Compound & Case & Theory & Remark & Stable charge with the Fermi level at the VBM of monoclinic HfO2 [e] & Stable charge with the Fermi level at the CBM of monoclinic HfO2 [e] \\
\hline
Si on Hf's site near the interface of monoclinic HfO2(001) on amorphous SiO2 & 3.9 Å into the monoclinic HfO2 from interface 1, at a site bonded to 7 O & HISS & one site in one model; shallow levels aren't counted; includes a wider rearrangement of the stack & 2 & -2 \\